{"compound": "gallium-doped ZrO2, antipolar orthorhombic phase (Pbca), 6.25% of cation sites doped, 1.56% of oxygen sites vacant as compensation", "system": "clamped to the polar phase's (111) plane at +2% biaxial strain, in its own lowest orientation, one quasi-random Zr30Ga2O63 cell", "method": "r²SCAN", "remark": "not checked against measurements", "shortest pseudocubic lattice parameter [Å]": 5.085, "intermediate pseudocubic lattice parameter [Å]": 5.135, "longest pseudocubic lattice parameter [Å]": 5.290}
{"compound": "α-cristobalite SiO2(101) surface with 4.9 single silanol groups per nm²", "system": "band of the Si-O stretch of OH bonded to Si (mixed with the bend of OH bonded to Si; motion of the slab's own bonds; the lower in wavenumber of 2 such; one mode per cell) at the reacting site after the step O-H* + HfCp2Cl2 → O-Hf(C5H5)2Cl* + HCl, 1.6 nm² cell", "method": "PBEsol", "remark": "not checked against measurements; the product may have lower forms; rough, from few k-points", "sum of the two in-plane components of the infrared intensity per cell [km/mol]": 43}
{"compound": "NH3-assisted hydrolysis of the Si–N bond in the silicon oxynitride cluster model Si(OSiH3)2(NH2)-NHSiH3 in aqueous solution", "system": "3 further explicit waters, etchant at 1 mol/L, associative path", "method": "LC-ωPBE-D3(BJ)/SMD//B3LYP-D4", "remark": "this method missed its lab check; the change with temperature is unreliable; probably overstates the barrier, as another protonated group would leave first; ωB97M-V's Si-N barriers are far below those from measured etch rates", "lg(k/s⁻¹) per bond from Eyring theory at 80 °C and c(etchant) = 1 mol/L": 4.5}
{"compound": "Ge", "space_group": "Fd-3m", "system": "N on Ge's site at the 90° Shockley partial, Burgers vector 1/6⟨112⟩, line along ⟨110⟩, glide plane (111), core structure: glide set, with the double-period reconstruction, one defect per 16.1 Å of line", "method": "HSE06 on r²SCAN geometries", "remark": "the same calculation in r2SCAN missed its lab check in Si; an electronic state is unsure", "binding energy to the dislocation in charge state -1 (positive = attractive) [eV]": 1.35, "binding energy to the dislocation in charge state +1 (positive = attractive) [eV]": 1.08}
{"compound": "thermal ALD of Mo on Mo(111) from Mo(N(CH3)2)4, then H2O", "system": "doses: 10 Pa for 2 s then 100 Pa for 10 s, with 5 s purges", "method": "a mean-field microkinetic model on rev-vdW-DF2 (worse than guessing on published processes)", "remark": "this model missed its lab check; the model has no sink for the precursor's carbon, so any that stays limits growth; no sign that the precursor is stable; saturation is unsure, as dense layers rebuild the surface; rests on which adsorbates are assumed to crowd each other; the precursor may go on decomposing, so the real window may end far lower; the film may be impure", "atomic layer deposition window, upper temperature (scanned 50–400 °C) [°C]": 400}
{"compound": "substitutional Si on the C site near the SiO2/4H-SiC(11-20) interface", "system": "0.5 Å into the 4H-SiC from interface 1, at a site bonded to 4 Si", "method": "HSE06", "remark": "one site in one model; a metastable level; includes a wider rearrangement of the stack; involves a charge that breaks a bond of the interface's own; this method missed its lab check", "defect level (+1/0) above EV of a-SiO2 [eV]": 3.23, "Ec − E(+1/0), amorphous SiO2 [eV]": 4.25, "(0/-1) charge transition level above the VBM of 4H-SiC [eV]": 3.03, "0/-1 ionization level below the CBM of 4H-SiC [eV]": 0.11, "defect level (0/-1) above EV of a-SiO2 [eV]": 5.43, "Ec − E(0/-1), amorphous SiO2 [eV]": 2.04}
{"compound": "interstitial O near the interface of orthorhombic Hf0.5Zr0.5O2(100) on amorphous SiO2", "system": "0.5 Å into the amorphous SiO2 from interface 2, bonded to 1 O + 1 Zr at charge 0, bonded to 1 Hf + 1 Si + 1 Zr at charge -2, Fermi level at the VBM of orthorhombic Hf0.5Zr0.5O2, against O2 molecules", "method": "HSE06", "remark": "one site in one model; not checked against measurements", "formation energy, charge state 0 [eV]": 2.05, "formation energy, charge state -2 [eV]": 5.38}
{"compound": "monoclinic HfO2", "space_group": "P21/c", "system": "Ba on Hf's site next to Ta on Hf's site, net spin 1 μB at charge +2 and 0 μB at charge +1", "method": "HISS + one-dimensional multiphonon theory with HSE06 coupling", "remark": "the host also self-traps holes; such values missed their lab check badly, and real capture can be far faster", "σp (direct multiphonon, 300 K, q = +1) [cm²]": 1.1e-16}
{"compound": "elemental silicon (Si)", "system": "Mn-Ga pair (Mn_i–Ga_Si), charge 0, spin 2, about Cs symmetry", "method": "DD-PBE0 on HSE06 geometries", "net unpaired spin on all gallium atoms combined [electrons]": 0.06, "net unpaired spin on all manganese atoms combined [electrons]": 3.53, "net unpaired spin on all silicon atoms combined [electrons]": 0.41}
{"compound": "ordered inverse spinel Zn2SnO4", "space_group": "P4122", "system": "Re on Sn's site, with the pure elements as reservoirs", "method": "r²SCAN with HSE06 band edges", "remark": "not checked against measurements", "formation energy (EF = Eg/2) [eV]": 0.27, "q minimizing the formation energy E_f(q) at EF = Eg/2 above the VBM [e]": 2}
{"compound": "Pt", "space_group": "Fm-3m", "system": "(501) surface, unreconstructed, vicinal to (100)", "measured": "Pt (Fm-3m): work function = 5.3 eV (in vacuum)", "method": "RPBE on rescaled PBEsol geometries", "remark": "not checked against measurements", "WF [eV]": 5.35}
{"compound": "low-density a-InGaZnO4 (ρ = 5.53 g/cm³)", "system": "Ga atom (bonded to 4 O; 3.49 Å from the defect) at interstitial H (charge -1; as H on metal; nearest metals Ga at 1.5 Å, Ga at 2.7 Å, Ga at 2.8 Å, Ga at 3.2 Å and Zn at 3.3 Å)", "method": "r²SCAN", "remark": "not checked against measurements; a learned potential made the glass; usually not the lowest form at this charge; includes a lasting rearrangement of the glass; without the cell's charged background, about 0.2 eV higher per unit of positive charge; with the core hole its sign may differ", "initial-state ΔBE(Ga 1s) vs. the Ga mean in the defect-free film [eV]": 0.06, "defect-induced initial-state shift in the Ga 1s binding energy of the same atom [eV]": 0.07}
{"compound": "InGaZnO4:Pb (R3m, 25% substitution on the Zn site, [Pb] = 3.1×10²¹ cm⁻³)", "system": "crystal with Ga and Zn in separate layers, periodic array of neutral dopants, at the undoped r2SCAN lattice, site symmetry m, no spin-orbit coupling", "method": "HSE06 on r²SCAN geometries", "remark": "not checked against measurements; the host is distorted throughout the cell", "calculated centroid of the Pb s-derived gap state above the VBM [eV]": 2.11, "calculated lower edge of the Pb s gap level relative to the VBM [eV]": 2.00, "calculated maximum energy of the Pb s-like band in the gap above the valence band edge [eV]": 2.27, "percentage occupation of the Pb s level in the gap [%]": 100, "Pb share of the in-gap Pb s level [%]": 33}
{"compound": "AlHCl2 on the Al/Cu-terminated (101) facet of the θ phase of CuAl2", "method": "RPBE//rev-vdW-DF2", "remark": "the same calculation in rev-vdW-DF2 missed its lab check on binding energies", "harmonic ΔG_ads at 200 °C, 10 Pa [eV]": 0.52, "harmonic ΔG_ads at 300 °C, 10 Pa [eV]": 0.78, "harmonic ΔG_ads at 400 °C, 10 Pa [eV]": 1.03}
{"compound": "clean Cu(111)", "system": "surface Cu atom (bonded to H and 9 Cu, and to Al of the adsorbate; 0.1 Å above the adsorbate-free surface's top heavy atom; one of 2 alike) beside intact adsorbed AlH3(NMe3), coverage 1.14 per nm²", "method": "RPBE ΔSCF on r²SCAN+rVV10 geometries", "remark": "its lab check passed, but had no case like this; at best metastable, as a reacted form is lower", "Cu 2p3/2 binding energy (referenced to the Fermi level, calibrated to one measured line) [eV]": 933.25, "copper 2p3/2 core-electron binding energy shift (ΔCEBE) from the same level in the substrate [eV]": 0.44}
{"compound": "rock salt lead monosulfide", "system": "F at an interstitial site (F_i), with the pure elements as reservoirs", "method": "r²SCAN+rVV10 with HSE06 band edges", "remark": "a lower state may be missing; not checked against measurements", "formation energy (EF = Eg/2) [eV]": -2.72, "q minimizing the formation energy E_f(q) at EF = Eg/2 above the VBM [e]": -1}
{"compound": "clean InP(110)", "system": "O atom (bonded to O, and to In of the surface) of intact adsorbed O2, coverage 0.68 per nm²", "method": "PBEsol ΔSCF on r²SCAN+rVV10 geometries", "remark": "not checked against measurements; a bond of the surface opens; less sure, as electrons probably drifted into a level that the hole pulls down", "O 1s BE shift from O with 2 bonded H neighbors in H2O vapor [eV]": -4.03}
{"compound": "GaN(10-10) with 1 ML of NH2 on Ga and 1 ML of H on N (1 ML = one per top-layer atom of that element)", "system": "surface Ga atom (bonded to 3 N, and to N of the adsorbate; 1.8 Å below the adsorbate-free surface's top heavy atom) beside the adsorbed product of the step NH2* + N2H4 → NHNH2* + NH3, coverage 1.01 per nm²", "method": "HSE06 ΔSCF on r²SCAN+rVV10 geometries", "remark": "its lab check passed, but had no case like this; its calibration, in a metal, may not carry over; the product may have lower forms", "Ga 2p3/2 core ionization energy (relative to the vacuum level of the surface with no adsorbate, calibrated using one experimental peak) [eV]": 1121.20}
{"compound": "monoclinic zirconium(IV) oxide", "system": "Nb-Ga pair (Nb_Zr–Ga_Zr), charge +1, spin 1/2, about C1 symmetry, nucleus: Ga with 6 O at 1.91 to 2.15 Å, part of the defect, 2.15 Å from the atom with the most spin", "method": "PBEsol on HSE06 geometries", "remark": "a lower, rearranged state exists; the isotropic part lacks core polarization", "⁶⁹Ga isotropic hyperfine coupling [MHz]": -50.9, "Ga-69 dipolar hyperfine constant A_dip (A∥ = A_iso + 2A_dip) [MHz]": -0.80}
{"compound": "aluminium nitride (AlN)", "system": "Y-B pair (Y_Al–B_Al), in its lowest form at each charge", "method": "r²SCAN", "remark": "not checked against measurements", "relaxation volume in charge state +1 with the Fermi level at the valence band maximum [Å^3]": 8.4, "Ω_rel for q = +1 with EF at the conduction-band minimum [Å^3]": 15.1, "dE_f/dε_∥ ((001) biaxial strain, tension positive, charge state +1, EF = E_VBM) [meV/%]": -140, "dE_f/dε for uniaxial stress ∥ [100] (ε > 0 in tension, q = +1, EF = E_VBM, min. over orientations) [meV/%]": -92, "max. dE_f/dε over orientations (uniaxial stress ∥ [100], tensile ε > 0, q = +1, EF = E_VBM) [meV/%]": 34}
{"compound": "bilayer of GaSe-type GaInS2 (S-In-Ga-S from the bottom) on SnSe2 in AbC BaaB stacking", "system": "sites lettered from the bottom, anions in capitals, strained to a common lattice", "method": "optB86b-vdW", "remark": "not checked against measurements; sensitive to the choice of valence shells", "energy relative to AbC AccA stacking [meV per unit cell]": 5.18, "d_int (distance between the layers' facing atomic planes) [Å]": 3.054}
{"compound": "bare Au(111)", "system": "ordered monolayer of the phosphonic acid C6H6F9O3P (R-PO(OH)2 → RPO3H* + ½ H2, R = 1H,1H,2H,2H-perfluorohexyl), 3.43 molecules per nm², 1 per cell", "method": "optB88-vdW on rev-vdW-DF2 geometries", "remark": "not checked against measurements; noisy by about 0.05 eV; without the herringbone reconstruction", "work function Φ of the uncoated substrate [eV]": 5.47}
{"compound": "zinc-blende InAs", "space_group": "F-43m", "system": "Br on As's site, charge +2, no free-carrier scattering, 1e20 defects/cm³", "method": "r²SCAN + T-matrix and Boltzmann transport", "remark": "this method missed its lab check on dopants that give free carriers; the defect's scattering is probably a little low; the host's gap nearly or wholly closes in this functional", "lattice thermal conductivity suppression (1 − κL/κL,0) at room temperature [%]": 47, "added lattice thermal resistivity Δ(1/κL) at room temperature [m K/kW]": 37}
{"compound": "C2H4 adsorbed on Rh(100)", "system": "1.16 nm² cell", "method": "optB88-vdW//rev-vdW-DF2", "integral adsorption energy per adsorbate at 0.9 nm⁻² (negative if bound) [eV]": -1.40, "integral adsorption energy per adsorbate at 1.7 nm⁻² (negative if bound) [eV]": -1.39, "integral adsorption energy per adsorbate at 2.6 nm⁻² (negative if bound) [eV]": -1.38, "integral adsorption energy per adsorbate at 3.4 nm⁻² (negative if bound) [eV]": -1.37, "integral adsorption energy per adsorbate at 4.3 nm⁻² (negative if bound) [eV]": -1.35, "integral adsorption energy per adsorbate at 5.2 nm⁻² (negative if bound) [eV]": -1.26}